Calculated properties

compound & symmetry & system & functional & remark & result \\
\hline
plasma-free ALD of Mo metal on Mo(321) by successive pulses of MoO$_{2}$Br$_{2}$, O$_{2}$ and H$_{2}$ & - & doses: 10 Pa for 2 s then 100 Pa for 10 s then 100 Pa for 10 s, with 5 s purges & a mean-field microkinetic model on RPBE//rev-vdW-DF2 (worse than guessing on published processes) & this model missed its lab check; every site acts as a step edge in the model; saturation is unsure, as dense layers rebuild the surface; no growth of Mo, with solid Mo4O11 favoured; that may be false, as this functional puts deposition too far uphill & net growth per cycle (GPC) of Mo at 400 °C -0.013 atoms/nm² \\
α-Al$_{2}$O$_{3}$ & R$\bar{3}$c, no. 167 & Na$_{Al}$, charge -1, spin 1/2, about C1 symmetry, nucleus: Na with 6 O at 2.04 to 2.25 Å, part of the defect, 2.1 Å from the atom with the most spin & r2SCAN on HSE06 geometries & the isotropic part lacks core polarization & isotropic part of the sodium-23 hyperfine tensor -4.65 MHz; ²³Na axial hyperfine parameter b (with A∥ = a + 2b) 7.04 MHz \\
wurtzite GaN & P6$_{3}$mc, no. 186 & Os$_{Ga}$, charge 0, spin 1/2, about Cs symmetry, nucleus: Ga with 4 N at 1.93 to 1.95 Å, 3.13 Å from the atom with the most spin, mean of 2 alike & HSE06 hybrid DFT & - & spin density integrated over the atom's Voronoi cell 0.012 electrons; site-projected net spin of s character (PAW sphere) -0.002 electrons; net p-electron spin within the atom's projector augmented-wave sphere -0.001 electrons; d-projected spin magnetization within the atom's PAW sphere 0.004 electrons \\
rhombohedral perovskite LaAlO$_{3}$ & - & Mn$_{Al}$, in its lowest form at each charge & HSE06 hybrid DFT & not checked against measurements & trap level E$_{t}$ − E$_{v}$ (0/-) 3.58 eV \\
HfO2 & Pca21 & Ta on Hf's site, charge -2, spin 1/2, about C1 symmetry, nucleus: O with 2 Hf at 2.03 to 2.10 Å and 1 Ta at 2.08 Å, 2.08 Å from the atom with the most spin & HSE06 hybrid DFT & this charge is never the stable one; the electron may be partly the host's own & Fermi contact hyperfine coupling a$_{iso}$ of ¹⁷O -1.38 MHz; ¹⁷O anisotropic hfi parameter (A∥ − a)/2 -4.77 MHz; ¹⁷O quadrupole coupling constant 2.66 MHz; quadrupolar asymmetry parameter η$_{Q}$ 0.39; spin density integrated over the atom's Voronoi cell 0.044 electrons; net p-electron spin within the atom's projector augmented-wave sphere 0.013 electrons \\
a Si vacancy near the interface of HfSiO4 on Si(001) & - & 1.8 Å into the Si from interface 1, the upper (001) face of Si against HfSiO4, at a site bonded to 4 Si & HSE06 hybrid DFT & one site in one model; a nearby site is lower; a lower state of another sort isn't counted; the defect moves or rebonds away from this site; this method missed its lab check & defect level (+2/+1) above E$_{V}$ of silicon 0.01 eV; distance of the (+2/+1) trap level below E$_{C}$ of Si 1.12 eV; defect level (+2/+1) above E$_{V}$ of a-HfSiO$_{4}$ 2.78 eV; (+2/+1) charge transition level below the CBM of amorphous HfSiO$_{4}$ 3.12 eV \\
transfer of one hydrogen atom from HCOOH* to the surface, leaving HCOO*, on Ir(211) initially covered with 1.6 Cp rings/nm² & - & 1.82 nm² cell & RPBE//rev-vdW-DF2 & - & E$_{TS}$ − E$_{IS}$, with the adsorbed reactant as initial state 0.09 eV; reverse activation barrier from the separately adsorbed products 1.29 eV \\
normal-density amorphous SiO$_{2}$ generated by bond switching & - & reaction Si-O + H2 → Si-H + H-O of one molecule with one Si-O bond, at one 1.6 Å bond picked as typical, with the attacked Si bonded to 4 O, and the leaving O to 2 Si at an angle of 147° to the bond & PBE0-D3(BJ) on r2SCAN+rVV10 geometries & the glass is a bond-switching model & theoretical E$_{g}$ (Γ point, unreacted cell without the molecule) 8.31 eV; theoretical Γ-point band gap of the supercell in the pre-reaction complex 8.36 eV; theoretical zone-centre energy gap of the cell at the reaction's saddle point 7.06 eV; theoretical E$_{g}$(Γ) of the product cell 7.96 eV \\
gaseous c-C4HF7 & - & name: heptafluorocyclobutane & binary-encounter-Bethe (BEB) theory on G0W0 levels//ωB97X-D3(BJ) & not checked against measurements & rate coefficient for ionization by electron impact (Maxwell–Boltzmann distribution, k_BT_e = 2 eV) 3.9e-17 m³/s; rate coefficient for ionization by electron impact (Maxwell–Boltzmann distribution, k_BT_e = 3 eV) 5.9e-16 m³/s; rate coefficient for ionization by electron impact (Maxwell–Boltzmann distribution, k_BT_e = 5 eV) 6.7e-15 m³/s; rate coefficient for ionization by electron impact (Maxwell–Boltzmann distribution, k_BT_e = 10 eV) 5.5e-14 m³/s \\
Ag at the (11$\bar{2}$1)[1$\bar{1}$00] symmetric tilt boundary in hexagonal close-packed Ru & - & substituting for Ru, 4.77 solute atoms per nm² & LAK + Landauer transport & the same calculation in r2SCAN missed its lab check on pure metals' clean boundaries; may not be converged & solute-induced increase in specific grain boundary resistance 0.313 fΩ m²; RA 0.711 fΩ m²; average electron reflection coefficient 52.8 %; Landauer conductance per unit area 0.7428 ×10¹⁵ S/m² \\
antipolar orthorhombic (Pbca) HfO2 with Ba on 6.25% of the cation sites and compensating vacancies on 3.12% of the O sites & - & clamped to the polar phase's (111) plane at 0% biaxial strain, in its own lowest orientation, one quasi-random Hf30Ba2O62 cell & r2SCAN+rVV10 & - & effective coordination number around Ba 7.1; mean bond distance of Ba to its bonded neighbours 2.626 Å; effective coordination number around Hf 6.6; mean bond distance of Hf to its bonded neighbours 2.128 Å; effective coordination number around O 3.3; mean bond distance of O to its bonded neighbours 2.128 Å \\
amorphous In-Ga-Zn oxide (In:Ga:Zn = 1:3:6) & - & Zn atom (bonded to 4 O at 1.95 to 1.98 Å), defect-free, quenched sample 5 & LAK on r2SCAN geometries & such values missed their lab check; a learned potential made the glass & ⁶⁷Zn quadrupole coupling constant (C_Q) 11.0 MHz \\
vapor-phase ligand metathesis of SnH$_{2}$(CH$_{3}$)$_{2}$ with SiH$_{4}$ giving SnH$_{3}$(CH$_{3}$) and SiH$_{3}$CH$_{3}$ & - & - & ωB97X-D3(BJ) & - & length of the reacting Sn–C bond in the first reactant 2.13 Å; MBO(Sn–C) for the reacting bond in the first reactant 1.03; net charge on the Sn atom in reactant 1 by Hirshfeld partitioning 0.43 e; r(Si-H) for the reacting bond of reactant 2 1.48 Å; MBO of the reacting Si–H bond in reactant 2 0.96; net atomic charge of Si in the second reactant from Hirshfeld analysis 0.29 e \\
gas-phase protolysis Ir(EtCp)(CO)2 + HCOOH → Ir(HCOO)(CO)2 + EtCpH & - & EtCpH: 1-ethylcyclopentadiene & transition-state theory with Eckart tunneling on ωB97M-V//ωB97X-D3(BJ) & this method missed its lab check on rates; part of the path wasn't followed, so the barrier may be higher & log10 k$_{HPL}$ at 100 °C (k in cm³/molecule/s) -28.9; log10 k$_{HPL}$ at 200 °C (k in cm³/molecule/s) -26.1; log10 k$_{HPL}$ at 300 °C (k in cm³/molecule/s) -24.2; log10 k$_{HPL}$ at 400 °C (k in cm³/molecule/s) -22.9 \\
NH$_{2}$/NH-terminated β-Si$_{3}$N$_{4}$(0001) (6.0 NH$_{2}$ nm⁻², 6.0 NH nm⁻²) & - & band of the symmetric Si-O stretch of O bonded to C and Si (mixed with the motion of the slab's own bonds; the lower in wavenumber of 2 such; one mode per cell) at the reacting site after the step N-H* + Si(nPr)(OMe)3 → N-Si(nPr)(OMe)2* + MeOH, 1.5 nm² cell & GGA-PBEsol & not checked against measurements; the product may have lower forms; less sure, as it couples to atoms that were held; rough, from few k-points & IR intensity per cell summed over both in-plane directions 51 km/mol \\
(2×1)-reconstructed Si$_{0.5}$Ge$_{0.5}$(100) with each dimer atom capped by a single Cl & - & surface Si atom (bonded to Cl, Si and 2 Ge, and to N of the adsorbate; 1.9 Å below the adsorbate-free surface's top heavy atom) beside intact adsorbed aniline, coverage 0.82 per nm² & r2SCAN on r2SCAN+rVV10 geometries & one random arrangement of the alloy & Bader atomic charge q(Si) in the electronic ground state 1.17 e; net Bader charge of the core-ionized silicon atom, core-hole charge included 0.18 e \\
(110) surface of RuAl with 1.0 terrace F per nm² & - & etch step *Ru + *F → RuF(g) (the Ru is an adatom, and takes F from the terrace), 1.00 nm² cell & r2SCAN+rVV10 & not checked against measurements; its electronic state is in doubt; r2SCAN+rVV10's magnetism here may be an artefact & energy barrier of the back reaction from the adsorbed products 0.53 eV \\
adsorbate-free wurtzite-structure ZnO(10$\bar{1}$0) & - & ordered monolayer of the alcohol C4H10O (R-OH → RO* + H*, R = butyl, H* on a surface anion), 4.47 molecules per nm², 3 per cell & r2SCAN+rVV10 on rev-vdW-DF2 geometries & not checked against measurements; protons moved, so the layer isn't quite the equation's product & monolayer formation energy per molecule from the uncoated substrate and the vapor (negative values favorable) -1.73 eV \\
β-Ga$_{2}$O$_{3}$ & - & C$_{O}$-Mg$_{Ga}$ pair, charge +2, spin 1/2, on the O site with 3 Ga at a mean 1.91 Å and the Ga site with 6 O at a mean 2.00 Å, about C1 symmetry, nucleus: O with 1 C at 1.37 Å and 2 Ga at 1.94 to 2.19 Å, 1.37 Å from the atom with the most spin & HSE06 hybrid DFT & - & oxygen-17 hyperfine interaction tensor eigenvalue closest to zero 5.74 MHz; oxygen-17 hyperfine interaction tensor eigenvalue with the middle absolute value 7.39 MHz; ¹⁷O principal hyperfine coupling constant (largest in magnitude) -38.7 MHz; core correction A$_{1c}$ to the ¹⁷O Fermi-contact hyperfine coupling 10.5 MHz \\
amorphous indium gallium oxide with an atomic In:Ga ratio of 2:1 & - & O atom (bonded to 2 In and 2 Ga; 3.79 Å from the defect) at interstitial H (charge -1; as a hydroxyl; nearest metals Ga at 2.4 Å, In at 2.6 Å, Ga at 2.8 Å, In at 3.0 Å and In at 3.1 Å) & LAK on r2SCAN geometries & such values missed their lab check; a learned potential made the glass; metals trap two of the electrons, and in HSE06 such forms are almost never as stable as charge +1 & C_Q(¹⁷O) 3.78 MHz \\
gas-phase dissociative ionization e⁻ + Cu(nacnac)(N2) → Cu(N2)⁺ + nacnac + 2 e⁻ & - & nacnac: N,N'-dimethyl-2,4-pentanediiminato & B2GP-PLYP-D3(BJ)//ωB97X-D3(BJ) & not checked against measurements; spin-contaminated & thermodynamic threshold energy at 0 K 11.24 eV \\
HfN & Fm$\bar{3}$m, no. 225 & in tension along [111], other stresses relaxed & GGA-PBEsol & the same calculation in r2SCAN missed its lab check; in r2SCAN an instability sets in before the peak & ideal tensile strength σ$_{ideal}$ at the first Cauchy stress maximum 97.7 GPa \\
bixbyite In2O3 & Ia-3 & Ag on In's site, charge +1, spin 1/2, on the In site with 6 O at a mean 2.18 Å, about Ci symmetry, nucleus: In with 6 O at 2.12 to 2.26 Å, 3.37 Å from the atom with the most spin, mean of 2 alike & DD-PBE0 on HSE06 geometries & the isotropic part lacks core polarization & ¹¹⁵In isotropic hyperfine constant -50.6 MHz; axial component of the ¹¹⁵In hyperfine tensor, (A∥ − a$_{iso}$)/2 0.73 MHz \\
In-Ga-Zn oxide (amorphous, 5:1:6 metal atomic ratio) & - & H atom (of a hydroxyl; nearest O at 1.020 and 1.52 Å; its O has Zn at 2.05 Å (which has 4 O), In at 2.18 Å (6 O), In at 2.22 Å (5 O)) at interstitial H (charge +1; as a hydroxyl; nearest metals Zn at 2.2 Å, In at 2.5 Å, Zn at 2.5 Å, In at 2.5 Å and In at 2.6 Å) & r2SCAN meta-GGA & such values missed their lab check, which had only other elements; a learned potential made the glass & ²H quadrupole coupling constant C_Q 0.142 MHz; η$_{Q}$ 0.07 \\
quartz-type GeO$_{2}$ & - & Al$_{Ge}$-F$_{O}$ pair, charge +1, spin 1/2, about C1 symmetry, nucleus: Ge with 4 O at 1.72 to 1.84 Å, 1.84 Å from the atom with the most spin & r2SCAN on HSE06 geometries & HSE06, which gave the structure, may spread the hole too far & C$_{Q}$(⁷³Ge) -44.5 MHz; spin density integrated over the atom's Voronoi cell -0.009 electrons \\
short-circuited W(110)/Pca2_1-ZrO$_{2}$(001)/W(110) heterostructure & - & 8 cation planes thick, bcc W strained to fit the film, abrupt single-domain model, polarization counted from cubic fluorite, with 1/2 H added for each outermost cation at its top interface, polarized away from the top interface & TASK on r2SCAN+rVV10 geometries & the same calculation in HSE06 missed its lab check & electron SBH at the interface on the tail side of the polarization vector 1.86 eV; conduction-band offset from the electrode Fermi level (P toward the interface) 2.26 eV; p-type SBH (polarization away from the interface) 3.26 eV; p-type Schottky barrier with polarisation pointing towards the interface 2.87 eV \\
hydroxylated bixbyite-phase Y$_{2}$O$_{3}$(111) with 3.1 × 10¹⁴ bridging OH per cm² & - & band of the antisymmetric deformation of CH3 bonded to Si (6 modes per cell) at the reacting site after the step O-H* + SiMe3(NMe2) → O-SiMe3* + HNMe2, 1.9 nm² cell & GGA-PBEsol & not checked against measurements; the product may have lower forms; rough, from few k-points & IR intensity per cell summed over both in-plane directions 9.8 km/mol \\
amorphous gallium zinc oxide with an atomic Ga:Zn ratio of 1:2 & - & O atom (bonded to 4 Zn; 2.90 Å from the defect) at an O vacancy holding one H (charge +1; as H on metal; the missing O was bonded to 1 Ga and 3 Zn; nearest metals Ga at 1.8 Å, Zn at 2.3 Å, Zn at 2.4 Å, Zn at 2.5 Å and Zn at 3.6 Å) & LAK on r2SCAN geometries & such values missed their lab check; a learned potential made the glass & C_Q(¹⁷O) -1.42 MHz \\
adsorbate-free Ag(111) surface & - & ordered monolayer of the sulfonic acid C8H18O3S (R-SO3H → RSO3* + ½ H2, R = octyl), 3.97 molecules per nm², 2 per cell & rev-vdW-DF2 & this kind of calculation missed its lab check; such changes were mostly too negative & ΔΦ -1.04 eV \\
amorphous indium zinc oxide with an atomic In:Zn ratio of 1:2 & - & In atom (bonded to 6 O; 2.86 Å from the defect) at interstitial H (charge -1; as H on metal; nearest metals In at 1.8 Å, Zn at 1.9 Å, Zn at 2.1 Å, In at 2.9 Å and In at 2.9 Å) & HSE06 on r2SCAN geometries & such values missed their lab check, which had only other elements; a learned potential made the glass; usually not the lowest form at this charge & ¹¹⁵In NQCC (C_Q) -148 MHz \\
a-HfO$_{2}$ on monolayer WSe$_{2}$ & - & O atom (bonded to 1 H at 0.97 Å and 3 Hf at 2.10 to 2.67 Å; bonded to the added H; 2.7 Å into the amorphous HfO2 from the interface) at interstitial H (charge +1; 1.7 Å into the amorphous HfO2 from the interface) in a stack & PBEsol ΔSCF on HSE06+D3(BJ) geometries & atoms' shifts narrowly missed their lab check; one small model of the interface; includes a wider rearrangement of the stack & E$_{B}$(O 1s, with defect) − E$_{B}$(O 1s, same atom without defect) 1.88 eV; O 1s binding-energy shift excluding final-state screening, vs. the same atom with no defect 1.09 eV; ΔE$_{B}$^final(O 1s), screening term only, vs. the same atom without the defect 0.79 eV \\
gaseous Cu(NH2) & - & name: amidocopper & G0W0@ωB97X-D3(BJ)//ωB97X-D3(BJ) & not checked against measurements & BE of occupied level 7 (levels counted from the highest, degeneracies grouped) 24.8 eV \\